PET-MAD-S 1.6 (machine-learned potential) run on cubic YPS (space group Fd3̄m), +1% uniaxial strain parallel to [110] finished: energy relative to the unstrained cell = 1.140 meV/atom, uniaxial stress, positive in tension = 3.518 GPa
r2SCAN run on tetragonal Al₃Zr₅ (space group I4/mcm), -2.25% uniaxial deformation along [001], cell otherwise fixed finished: energy relative to the unstrained cell = 6.205 meV/atom, uniaxial stress, positive in tension = -4.275 GPa
PBEsol run on tetragonal Cr₃Pb₂As₂O₂ (space group I4̄m2), (001) plane strained biaxially by -3%, remaining dimensions unchanged (remark: doubtful) finished: energy relative to the unstrained cell = 22.56 meV/atom
PET-MAD-S 1.6 (machine-learned potential) run on orthorhombic FeCrH (space group Pmma), (100) plane strained biaxially by +1.5%, remaining dimensions unchanged finished: energy relative to the unstrained cell = 5.861 meV/atom, mean in-plane stress, positive in tension = 7.977 GPa
PET-MAD-S 1.6+D3(BJ) (machine-learned potential) run on trigonal ordered Ga₀.₇₅Al₀.₂₅Se₀.₇₅S₀.₂₅ (space group P3m1), -1.5% equibiaxial strain in (0001) finished: energy relative to the unstrained cell = 4.022 meV/atom, mean in-plane stress, positive in tension = -2.072 GPa
PET-OMAD-S (machine-learned potential) run on tetragonal Hf₅Te₄ (space group I4/m), sheared by +1.5% between the [001] and [100] axes finished: energy relative to the unstrained cell = 0.923 meV/atom, shear stress = 0.837 GPa
EAM (force field) run on cubic PdPtFe₄ (space group F4̄3m), +2% uniaxial deformation along [001], cell otherwise fixed finished: energy relative to the unstrained cell = 4.732 meV/atom, uniaxial stress, positive in tension = 5.992 GPa
PET-OMAD-S+D3(BJ) (machine-learned potential) run on monoclinic ordered WSe₁.₂₅S₀.₇₅ (space group Cm), +1.5% uniaxial strain parallel to [010] finished: energy relative to the unstrained cell = 2.645 meV/atom, uniaxial stress, positive in tension = 3.111 GPa
PBEsol run on orthorhombic V₄Ag₃CuO₁₂ (space group Immm), +1.5% equibiaxial strain in (001) finished: energy relative to the unstrained cell = 5.574 meV/atom, mean in-plane stress, positive in tension = 6.278 GPa
rVV10 run on triclinic C₆H₁₆B₂Cl₄N₂ (space group P1̄), +1.5% equibiaxial strain in (001) finished: energy relative to the unstrained cell = 0.365 meV/atom, mean in-plane stress, positive in tension = 0.400 GPa
SCAN+rVV10 run on D03 triiron aluminide, -2% equibiaxial strain in (111) (remark: doubtful) finished: energy relative to the unstrained cell = 8.102 meV/atom, mean in-plane stress, positive in tension = -7.305 GPa
LDA run on Heusler TiCo2Al (space group Fm-3m), +3% uniaxial strain along [001], other dimensions held (remark: doubtful) finished: energy relative to the unstrained cell = 8.543 meV/atom, uniaxial stress, positive in tension = 6.684 GPa
r2SCAN run on orthorhombic ordered Ga₀.₈Al₀.₂As₀.₄Sb₀.₆ (space group Imm2), +2% equibiaxial strain in (100) finished: energy relative to the unstrained cell = 8.371 meV/atom, mean in-plane stress, positive in tension = 2.538 GPa
PET-MAD-S 1.6 (machine-learned potential) run on BaCu2InSe3S (space group Cm), -1.5% uniaxial strain along [010] finished: energy relative to the unstrained cell = 0.986 meV/atom, uniaxial stress, positive in tension = -0.847 GPa
PBEsol run on orthorhombic Al₂GaPAs₂ (space group Imm2), -3% equibiaxial strain in (100) finished: energy relative to the unstrained cell = 20.26 meV/atom, mean in-plane stress, positive in tension = -4.939 GPa
r2SCAN run on hexagonal AlZnY (space group P6₃/mmc), (0001) plane strained biaxially by -3.6%, remaining dimensions unchanged finished: energy relative to the unstrained cell = 39.34 meV/atom, mean in-plane stress, positive in tension = -9.146 GPa
MACE-MPA-0 (machine-learned potential) run on tetragonal Zr₂Ti₂O (space group P4/mmm), -1.6% equibiaxial strain in (110) finished: energy relative to the unstrained cell = 6.430 meV/atom, mean in-plane stress, positive in tension = -3.914 GPa
PBEsol run on cubic RbCs₂AsF₆ (space group Fm3̄m), -1.2% equibiaxial strain in (110) finished: energy relative to the unstrained cell = 0.934 meV/atom, mean in-plane stress, positive in tension = -0.606 GPa
SevenNet-l3i5 (machine-learned potential) run on tetragonal Sn₂CoFeLa₆ (space group I4mm), -1% uniaxial strain parallel to [100] (remark: doubtful) finished: energy relative to the unstrained cell = 0.320 meV/atom, uniaxial stress, positive in tension = -0.341 GPa
GFN1-xTB (tight binding) run on Pd8Te (space group I4/mmm), +1.5% uniaxial strain along [110] finished: energy relative to the unstrained cell = 0.022 meV/atom, uniaxial stress, positive in tension = 0.167 GPa
PET-MAD-S 1.6 (machine-learned potential) run on rhombohedral Ti₂YLiO₆ (space group R3), +1% uniaxial strain parallel to [112̄0] finished: energy relative to the unstrained cell = 0.575 meV/atom, uniaxial stress, positive in tension = 1.442 GPa
PET-OMAD-S (machine-learned potential) run on orthorhombic NbW₅Ta₆ (space group Immm), (001) plane strained biaxially by -1.5%, remaining dimensions unchanged finished: energy relative to the unstrained cell = 11.35 meV/atom, mean in-plane stress, positive in tension = -7.534 GPa
MEAM (force field) run on orthorhombic Ni₆CoMn (space group Pmm2), +1.5% uniaxial strain parallel to [001] finished: energy relative to the unstrained cell = 1.785 meV/atom, uniaxial stress, positive in tension = 3.387 GPa
Stillinger-Weber (force field) run on orthorhombic ordered HgSe₀.₁₂₅Te₀.₈₇₅ (space group Pmm2), -2.4% equibiaxial strain in (001) finished: energy relative to the unstrained cell = 6.057 meV/atom, mean in-plane stress, positive in tension = -1.231 GPa